According to r²SCAN with semicore states, an O atom (bonded to 1 In and 2 Ga at 1.83 to 2.12 Å) in a-InGaZnO4 (sample 3, generated by quenching, no defect introduced) (remark: such values missed their lab check; a learned potential made the glass) has an oxygen-17 quadrupolar coupling C_Q of 5.85 MHz.
At the TASK level, missing O atom with H added, near the boundary of amorphous SiO2 on amorphous InGaZnO4 (within non-crystalline SiO2, 5.6 Å from interface no. 1) (remark: one site in one model; one charge is only metastable; the passivant doesn't stay bonded at the defect; its depth differs with its charge; the same calculation in HSE06 missed its lab check) shows a thermodynamic transition level ε(+2/+1) relative to the valence band maximum of amorphous InGaZnO4 of -0.25 eV.
According to r²SCAN on r²SCAN+rVV10 geometries, reacted benzaldehyde (inserted into a surface Si-O bond) on non-crystalline SiO2 carrying 4.1 OH per nm² of surface (surface coverage 0.69 nm⁻²) (remark: one small patch, and a learned potential made the glass; the surface is metastable, as it has a lower form; other products may be lower) has an adsorption-induced vacuum level shift ΔE_vac (relative to the surface without adsorbate) of -0.45 eV.
According to r²SCAN-D4//ωB97X-D3(BJ), gaseous Rh(C2H4)2 (name: bis(ethylene)rhodium) (remark: not checked against measurements) has an ionisation energy (vertical) of 7.02 eV, an EA_v of 1.08 eV, an adiabatic EA of 1.16 eV and a vertical detachment energy (VDE) of the anion of 1.26 eV.
According to HISS, Co substituting for Ga in α-GaN (total spin moment of 4 μB in the 0 charge state and 3 μB in the -1 charge state) (remark: from an extrapolated curve; such barriers missed their lab check, and real ones can be far lower) has a classical barrier for hole capture at charge state -1 (configuration-coordinate diagram) of 0.37 eV.
At the r²SCAN level, Hf on Ga's site near the interface of amorphous HfO2 on amorphous InGaZnO4 (2.9 Å into the amorphous InGaZnO4 from interface 1) (remark: one site in one model; shallow levels aren't counted) shows a charge state stable throughout the band gap of amorphous InGaZnO4 of 1 e.
At the r²SCAN level, F substituting for O in cubic Sc2O3 (charge -1, atom: F with 4 Sc at 2.14 to 2.60 Å and 4 O at 2.67 to 2.76 Å, part of the defect) shows a ground-state q_Bader(F) of -0.84 e.
According to r²SCAN+rVV10, the reaction PH3 → PH2* + H* (opening one of the surface's Si-Si bonds) on Si(100)-(2×1):Cl with one Cl per dimer atom (simulation cell cross-section 1.18 nm²) has a P–Si separation at the saddle point for the bond that forms of 2.25 angstrom, a H–Si separation at the saddle point for the bond that forms of 1.91 angstrom, a d_TS(P–H) of the bond cleaved in the reaction of 1.52 angstrom, a Si-Si distance at the transition state, for a bond that the reaction breaks of 3.16 angstrom and a lower limit of the transition-state imaginary frequency of 879 cm⁻¹.
At the HSE06 level, interstitial Fe in beta-Si3N4 (charge -2, spin 1, about Cs symmetry, nucleus: Fe with 4 Si at 2.29 to 2.42 Å and 3 N at 2.37 to 2.45 Å, part of the defect and with the most spin) shows an integrated spin magnetization in the atom's Voronoi volume of 2.431 electrons, a net s-electron spin within the atom's projector augmented-wave sphere of 0.048 electrons, a p-projected spin magnetization within the atom's PAW sphere of -0.008 electrons and a d-projected spin magnetization within the atom's PAW sphere of 2.310 electrons.
According to r²SCAN+rVV10 on rescaled rev-vdW-DF2 geometries, Mo(110) with one top-layer Mo atom replaced by As (remark: the same calculation in rev-vdW-DF2 missed its lab check on pure metals) has a formation energy of substitutional As at the Mo site relative to AsH3(g) − 3/2 H2(g) and Mo(s) of -2.58 eV and an energy of segregation from the corresponding site 4.4 Å deep to this site (negative if favorable) of -2.33 eV.
According to r²SCAN+rVV10 in VASP, AlEt3 adsorbed on bare monoclinic HfO2(-111) (molecular adsorption, coverage 0.76 nm⁻²) (remark: not checked against measurements; counts from the monomer, though the vapour can be largely dimers) has an E_ads (negative for stable adsorption) of -2.77 eV.
At the r²SCAN+rVV10 level, polar orthorhombic (Pca21) ZrO2 with Al on 12.5% of the cation sites, Ti on 6.25% of the cation sites and compensating vacancies on 3.12% of the O sites (stress-free, one quasi-random Zr26Al4Ti2O62 cell) (remark: not checked against measurements) shows an average high-frequency dielectric constant ε_∞ of 4.85.
At the PBEsol ΔSCF on r²SCAN geometries level, a Ti atom (bonded to 3 N at 2.08 to 2.09 Å and 2 O at 2.17 to 2.29 Å; 3.5 Å from the defect's centre; in the electrode's outer plane that the polarization points towards) at F on O's site (2.0 Å into the orthorhombic Hf0.5Zr0.5O2 from the electrode's outer plane that the polarization points towards) in a stack of orthorhombic-phase Hf0.5Zr0.5O2 with TiN(111) top and bottom electrodes and 5.6 O atoms added per nm² (remark: atoms' shifts narrowly missed their lab check; one small model of the interface; the oxide has a head-to-head domain wall) shows a Ti 2p BE shift vs. the same atom without the defect of -0.24 eV, an initial-state term of ΔE_B(Ti 2p) relative to the same atom in the defect-free model of -0.33 eV and a final-state component of the Ti 2p CLS vs. the same atom in the defect-free cell of 0.09 eV.
At the r²SCAN+rVV10 level, a single Mo adatom on monolayer MoTe2 (remark: the adatom is metastable, as it's lower once it enters or rearranges the surface; functionals disagree on its spin) shows a shortest interatomic distance to Te at the equilibrium adsorption site (lowest in energy) of 2.86 angstrom, a Δz from the clean surface's topmost atom, at the most stable binding site of 1.96 angstrom, a Bader partial charge at the energetically preferred site of 0.36 e and an absolute value of the Hirshfeld-projected spin moment on the adatom, most stable site of 4.61 μB.
According to r²SCAN + Boltzmann transport with a constant mean free path, Sr2Au6Ga3 (R-3c) (geometry optimized at the r²SCAN level) (remark: this method missed its lab check) has an apparent charge-carrier density from the modulus of the mean Hall constant at 295 K of 0.880 ×10²² cm⁻³ and a Hall mobility μ_H at 295 K per nanometer of mean free path of 2.66 cm²/(V s).
At the rev-vdW-DF2//r²SCAN+rVV10 level, the reaction O-H* + MoOF4 → O-MoOF3* + HF on amorphous MoO3 with 4.1 OH per nm² (a model of molybdenum's native oxide) (1.46 nm² cell) (remark: r2SCAN+rVV10 missed its lab check on barriers; a lower path may exist; from a constrained structure, not a true saddle; one patch of a glass that a learned potential made) shows an activation energy E_a referenced to the adsorbed state of 0.62 eV and an E_TS − E(separated reactants) of -0.22 eV.
At the harmonic transition-state theory on r²SCAN+rVV10//rev-vdW-DF2 level, on Rh(111), the step Rh(cyclo-C(CHCH3)CHCHCHCH)(a) → Rh(a) + cyclo-C(CHCH3)CHCHCHCH(a) (remark: the same calculation in rev-vdW-DF2 missed its lab check on barriers; the slab's lower magnetic state isn't used) shows a log10(k_f/s⁻¹) at 200 °C of 9.1, a log10(k_f/s⁻¹) at 300 °C of 9.8, a log10(k_f/s⁻¹) at 400 °C of 10.2 and a log10(k_rev/s⁻¹) at 300 °C, per site at unit coverages of 9.8.
At the r²SCAN + T-matrix and Boltzmann transport level, K substituting for In in c-In2O3 (indium site of S6 point symmetry, charge q = -2, scattering from mobile carriers omitted, [defect] = 1 × 10²⁶ m⁻³) (remark: this method missed its lab check on dopants that give free carriers; rough, as an atom is too loosely held to be harmonic) shows a lattice thermal conductivity κ_L at 300 K in the mass-only approximation for defect scattering of 12.9 W/mK.
According to HSE06 on r²SCAN geometries, an O atom (neighbours Ga at 1.89 Å (which has 3 O), Ga at 1.93 Å (4 O), Ga at 2.09 Å (5 O), In at 2.35 Å (6 O); 3.69 Å from the defect) at an O vacancy holding one H (charge 0; as H on metal; the missing O was bonded to 2 Ga; nearest metals Ga at 1.6 Å, Ga at 1.9 Å, Ga at 2.6 Å, In at 3.2 Å and Ga at 3.5 Å) in amorphous In-Ga mixed oxide with a molar In-to-Ga ratio of 1:2 (remark: a learned potential made the glass; it may ionize in a larger cell; this form is never the stable one in HSE06) has a s-channel spin population in the atom's projector augmented-wave sphere of 0.007 electrons and a p-projected spin density integrated over the atomic PAW sphere of 0.049 electrons.
At the CCSD(T)//ωB97X-D3(BJ) level, the FeH⁺ + H + 2e⁻ channel in electron ionization of gaseous FeH2 (remark: not checked against measurements) shows an E_th (thermochemical, 0 K) of 10.40 eV.
At the PBEsol level, P42/nmc-phase HfO2 with 6.25% La and 3.12% Ce cation substitution, compensated by vacancies on 1.56% of the O sites (fully relaxed, single Hf29La2CeO63 SQS) (remark: not checked against measurements; the tetragonal cell is distorted, and is tetragonal only on average) shows a shortest cell edge in the pseudocubic setting of 5.108 angstrom, an intermediate axis length of the pseudocubic unit cell of 5.122 angstrom and a maximum pseudocubic lattice parameter of 5.156 angstrom.
According to r²SCAN+rVV10, the band of the bend of OH bonded to Al (the lower in wavenumber of 2 such; one mode per cell) on amorphous Al2O3 surface carrying 7.2 × 10¹⁴ OH/cm² (supercell cross-section 1.1 nm²) (remark: such values missed their lab check in r2SCAN+rVV10; one small patch, and a learned potential made the glass; less sure, as it couples to atoms that were held) has a ν̃_harm of 660 cm⁻¹.
According to scalar-relativistic MP2, the N + Si system (two neutral atoms in free space) (energies in the center-of-mass system, collision at zero impact parameter, lowest state found) (remark: not checked against measurements) has a r_min(E = 1 eV) of 1.227 angstrom, a r_min(E = 3 eV) of 1.185 angstrom, a r_min(E = 10 eV) of 1.088 angstrom, a r_min(E = 30 eV) of 0.939 angstrom, a r_min(E = 100 eV) of 0.699 angstrom and a r_min(E = 300 eV) of 0.4825 angstrom.
At the rev-vdW-DF2 on r²SCAN+rVV10 geometries level, the reaction Si-H + NH3 → Si-NH2 + H2 of one molecule with one Si-H bond in amorphous SiCN:H dielectric whose H atomic fraction is 39% (represented by Si36N22C28H54) (one representative 1.49 Å bond, attacked Si coordinated by 2 H and 2 C, leaving H by 1 Si) (remark: barely checked against measurements; the glass is a bond-switching model; probably about 0.2 eV too low, to judge by coupled cluster on molecules) shows an E_a (from the molecule's lowest state next to the bond) of 2.02 eV.
According to rev-vdW-DF2 with HSE06 band edges, Ti on Ga's site in β-Ga2O3 (C2/m) (on the 4i site with 6 O neighbours at a mean 2.00 Å, with the pure elements as reservoirs) (remark: not checked against measurements) has a defect formation energy at mid-gap of -4.02 eV and a most stable charge state with the Fermi level at midgap of 1 e.
According to r²SCAN, Fe substituting for Al at an intrinsic stacking fault (ISF) on (111) in Al (Fm-3m) has a m_Fe at the fault-plane nearest site of 2.43 μB and a local magnetic moment on Fe in the bulk-like region away from the fault of 2.35 μB.
According to r²SCAN+rVV10, a surface Al atom (bonded to 6 Ru and 2 Al, and to O of the adsorbate; 0.1 Å above the adsorbate-free surface's top heavy atom) beside intact adsorbed acetylacetone (enol) on bare RuAl(110) (coverage 1.00 per nm²) has a shortest Al–Ru bond length of 2.55 angstrom, a longest Al-Ru bond distance of 2.69 angstrom, a d_Al-Al of 3.00 angstrom and a surface–adsorbate Al–O bond length of 2.03 angstrom.
At the r²SCAN+rVV10 level, a surface Ru atom (bonded to 9 Ru, and to Cl and Si of the adsorbate; level with the adsorbate-free surface's top heavy atom) beside reacted SiH2Cl2 (split into Cl2Si (on Ru) and 2 × H (on Ru)) on bare Ru(0001) (coverage 0.99 per nm²) (remark: other products may be lower) shows a minimum bond distance r_min(Ru–Ru) of 2.59 angstrom, a maximum bond distance r_max(Ru–Ru) of 2.77 angstrom, a surface–adsorbate Ru–Cl bond length of 2.52 angstrom and a surface–adsorbate Ru–Si bond length of 2.76 angstrom.
According to PBE0-D3(BJ)//ωB97X-D3(BJ), the gas-phase electron-impact dissociative ionization WOCl3 + e⁻ → O⁺ + WCl3 + 2e⁻ (remark: not checked against measurements) has an E_th (thermochemical, 0 K) of 20.66 eV.
According to LDA on rescaled PBEsol geometries, the (4 3 -3) surface of MoSi2 (C11b structure, unreconstructed, vicinal to (110)) (remark: not checked against measurements) has a work function Φ of 4.39 eV.
At the LC-ωPBE-D3(BJ)/SMD//B3LYP-D4 level, the aqueous cleavage of the Si-N bond of SiF3-N(SiH3)2 (a cluster model of silicon nitride) by OH⁻ with N(CH3)4⁺ (3 further explicit waters, etchant at 1 mol/L, its parts already together, associative path) (remark: this method missed its lab check) shows a ΔG_RC relative to isolated reactants (T = 25 °C) of 23.9 kJ mol⁻¹, a Gibbs free energy change for forming the intermediate adduct from the separated reactants at 25 °C of -84.4 kJ mol⁻¹, a ΔG_TS2 (Si-N breaking + 2 H transfers, T = 25 °C, relative to the free reactants) of -1.4 kJ mol⁻¹ and a Gibbs energy ΔG of the post-reactive complex relative to the reactants at infinite separation (25 °C) of -103.7 kJ mol⁻¹.
According to rev-vdW-DF2//r²SCAN+rVV10, the reaction N-H* + SnCl4 → N-SnCl3* + HCl on amorphous Si2N2O surface terminated with 1.7 NH2, 3.4 OH and 3.4 NH groups per nm² (simulation cell cross-section 1.18 nm²) (remark: not checked against measurements; its edge-sharing tetrahedra may be unusually reactive; one patch of a glass that a learned potential made; the slab has a lower form) has a net reaction energy with reactants and products at infinite separation of 0.21 eV.